{"compound": "Re₃Se₂Te₄", "space_group": "P3m1, #156", "method": "rev-vdW-DF2", "density of states within about 0.2 eV of the Fermi energy [states/eV per atom]": 1.014}
{"compound": "Hg₂MgS₃", "space_group": "Cc, #9", "method": "SevenNet-l3i5 (machine-learned potential)", "ΔHf [eV/atom]": -0.5}
{"compound": "ZnCd₃S₂Te₂", "space_group": "R3m, #160", "system": "-1% biaxial strain parallel to (0001)", "method": "r²SCAN", "ΔE vs. the undeformed cell [meV per atom]": 1.635, "avg. in-plane stress (+ = tension) [GPa]": -0.934}
{"compound": "Zn₃HgSe₄", "space_group": "I-42m, #121", "method": "HSE06", "calculated direct band gap [eV]": 1.591, "direction-averaged hole mass mh (harmonic mean) [m_0]": 0.254}
{"compound": "Ni₇Ta", "space_group": "P-6m2, #187", "method": "PBEsol", "Hill shear modulus [GPa]": 89.36, "polycrystalline Young's modulus (Hill) [GPa]": 238.1, "c11 [GPa]": 367.7, "c12 [GPa]": 186.3, "c13 [GPa]": 151.0, "c33 [GPa]": 415.9}
{"compound": "Fe2Pt2PdMn2Ni", "space_group": "C2/m", "method": "N12", "magnetization M [μB/atom]": 1.8}
{"compound": "CuMnHf₄", "space_group": "P4/mmm, #123", "system": "+0.5% [100] uniaxial strain", "method": "PET-OMat-S (machine-learned potential)", "ΔE vs. the undeformed cell [meV per atom]": 0.200, "σ (uniaxial, tension positive) [GPa]": 0.726}
{"compound": "Ga₂Sb₂Te₅Se", "space_group": "P1, #1", "method": "PBEsol", "remark": "doubtful", "direction-averaged hole mass mh (harmonic mean) [m_0]": 0.590}